At the DD-PBE0 on HSE06 geometries level, the (S$_{\mathrm{O}}$ + Ta$_{\mathrm{Hf}}$) complex in monoclinic HfO$_2$ (charge -1, spin 1, on the O site with 3 Hf at a mean 2.08 Å, about C1 symmetry, nucleus: Hf with 7 O at 2.06 to 2.25 Å, 3.32 Å from the atom with the most spin) (remark: hardly checked against measurements for such a metal; the isotropic part lacks core polarization) shows a ¹⁷⁷Hf isotropic hyperfine parameter a$_{iso}$ of 5.58 MHz and an axial part (A∥ − A$_{iso}$)/2 of the ¹⁷⁷Hf hyperfine tensor of -0.12 MHz.